First-principles data

Q: What does HSE06 with r2SCAN's spin-orbit shift give for the 2D heterostructure MoₓW₁₋ₓSe₂ (x = 0.75)/WSe₂?
A: The calculated band gap E_g of WSe₂ is 1.72 eV and the calculated band gap E_g of Mo₀.₇₅W₀.₂₅Se₂ is 1.78 eV.

Q: What does HSE06 with r2SCAN's spin-orbit shift give for YOBr on In2Se3-tet?
A: The calculated band gap E_g of In₂Se₃-tet is 1.50 eV and the calculated band gap E_g of YOBr is 5.89 eV.